Calculated properties

r²SCAN gives substitutional Be on the Mo site in amorphous MoN (site average) (remark: a learned potential made the glass) a magnetic moment of Be of 0 μB and a distance from Be to its nearest atom of 1.67 Å. collision theory for hard spheres 5 Å across gives the gas-phase ligand-exchange reaction Mo(N(CH3)2)4 + AlH3 → MoH(N(CH3)2)3 + AlH2(N(CH3)2) (remark: not checked against measurements; no saddle was found, and the real rate may be far lower; needs a change of spin, so may be far slower; another path, which needs no crossing of spins, may set the rate; the pair may be trapped as a complex) a log10 of an upper bound on the rate constant in cm³ molecule⁻¹ s⁻¹ (100 °C, triplet path, high-pressure limit) of -9.4, a log10 of an upper bound on the rate constant in cm³ molecule⁻¹ s⁻¹ (200 °C, triplet path, high-pressure limit) of -9.3, a log10 of an upper bound on the rate constant in cm³ molecule⁻¹ s⁻¹ (300 °C, triplet path, high-pressure limit) of -9.3 and a log10 of an upper bound on the rate constant in cm³ molecule⁻¹ s⁻¹ (400 °C, triplet path, high-pressure limit) of -9.2. r²SCAN+rVV10 predicts that an α-In2Se3-type monolayer of Al2Se2Te (Se-Al-Se-Al-Te from the bottom) (relaxed from a polar start, fourfold metal below and sixfold above) has a lattice constant of 3.876 Å. ωB97M-V//ωB97X-D3(BJ) gives the gas-phase abstraction Al(CH3CH(CH3)O)(CH3)2 + CF3 → Al(CH3CH(CH3)O)(CH2)(CH3) + CHF3 (remark: this method missed its lab check on activation energies) an activation enthalpy at 298 K (from separated reactants, doublet path) of 26.8 kJ/mol. r²SCAN+rVV10 gives the reaction Se-Se + CH3OH → Se-OCH3 + H-Se of one molecule with one Se-Se bond in glassy GeSe2 (at one 2.38 Å bond picked for a low transition state, with the attacked Se bonded to 1 Ge and 1 Se, and the leaving Se to 1 Ge and 1 Se at an angle of 96° to the bond, at the transition state) (remark: a learned potential made the glass; a higher saddle may lie on the way) a Bader charge of the attacked Se of 0.14 e, a Bader charge of the leaving Se of -0.54 e, a Bader charge of the molecule's O of -1.04 e and a Bader charge of the transferred H of 0.37 e. optB88-vdW//rev-vdW-DF2 predicts that the reaction CH3OH* → CH2OH* + H* on Ir(211) precovered with 12.8 F per nm² (1.09 nm² cell) (remark: the same calculation in rev-vdW-DF2 missed its lab check on clean surfaces' barriers) has an activation barrier from the adsorbed reactant of 0.76 eV, a reverse activation barrier from the separately adsorbed products of 0.42 eV and an energy of the transition state less that on the clean surface, both relative to the gas of -0.56 eV. LC-ωPBE-D3(BJ)/SMD//B3LYP-D4 predicts that Sn–N bond cleavage in Sn(OH)3-NHSn(OH)3 (a cluster model of an oxidized tin nitride surface) by HCl in aqueous solution (explicit solvation by 3 extra waters, 1 molar etchant in preassociated form, bond from metal to entering group formed first) (remark: this method missed its lab check; the change with temperature is unreliable; the metal has fewer neighbors than in many solids, so may react far more easily than its film; the metal may hold too few waters; ωB97M-V's barriers on metals are below measured ones; forms with a further bridge, which can be much lower, were left out) has a log10 of the Eyring rate per bond in s⁻¹ (80 °C, 1 mol/L of preassociated etchant) of 1.9. binary-encounter-Bethe (BEB) theory on G0W0 levels//ωB97X-D3(BJ) gives gaseous MoEt (name: ethylmolybdenum) (remark: not checked against measurements) a peak total electron-impact ionization cross section of 14.1 Å² and an electron energy at the peak of the ionization cross section of 63 eV. HISS + transition-state theory with r²SCAN prefactors predicts that interstitial hydrogen in amorphous SnO2 (sample #5, 156 atoms) (remark: a learned potential made the glass; the activation energy is too high, to judge by measurements on In-Ga-Zn oxides) has a log10 of the defect's diffusivity in cm²/s (charge +1, at 100 °C) of -17.5, a log10 of the defect's diffusivity in cm²/s (charge +1, at 200 °C) of -14.1, a log10 of the defect's diffusivity in cm²/s (charge +1, at 300 °C) of -11.8 and a log10 of the defect's diffusivity in cm²/s (charge +1, at 400 °C) of -10.3. rev-vdW-DF2 predicts that CH2OH on Ru(10-15) in the presence of preadsorbed Cp (1.8 × 10¹⁴ cm⁻²) (lateral cell area: 1.69 nm²) (remark: this method missed its lab check on clean surfaces; the clean surface's cell may differ in width) has a change in adsorption energy from the clean surface (positive if weaker) of 0.35 eV. LDA gives polar orthorhombic (Pca21) Hf0.5Zr0.5O2 with Sc on 3.12% of the cation sites and F on 1.56% of the anion sites (stress-free, one quasi-random Zr16Hf15ScO63F cell) (remark: not checked against measurements) a mean optical permittivity of 5.29. r²SCAN gives an In atom (neighbours O at 2.08, 2.09, 2.10 and 2.18 Å; nearest metal Ga at 2.96 Å; 1.67 Å from the defect) with the most spin in its sphere at an O vacancy with one H 4.0 Å away (charge 0; as H on metal; the missing O was bonded to 2 In and 2 Ga; the metals nearest to the vacant site are In at 1.7 Å, Zn at 1.8 Å, Ga at 2.2 Å, Ga at 3.2 Å and Ga at 3.6 Å) in a-InGaZnO (In:Ga:Zn = 2:3:1) (remark: a learned potential made the glass; it may ionize in a larger cell; this form is never the stable one in HSE06) a net s spin on the atom (in its PAW sphere) of 0.054 electrons, a net p spin on the atom (in its PAW sphere) of 0.057 electrons and a net d spin on the atom (in its PAW sphere) of 0.018 electrons.